Calculated properties

Compound  Case  Theory  Remark  Quadrupole coupling C_Q of ¹⁷O [MHz]
amorphous InGaZnO4  O atom (bonded to 1 In, 1 Ga and 2 Zn; 3.45 Å from the defect) at an O vacancy (charge 0; the missing O was bonded to 1 In, 1 Ga and 2 Zn; nearest metals Zn at 1.5 Å, Ga at 2.0 Å, Zn at 2.3 Å, In at 2.9 Å and Ga at 3.3 Å)  LAK on r2SCAN geometries  such values missed their lab check; a learned potential made the glass  -1.19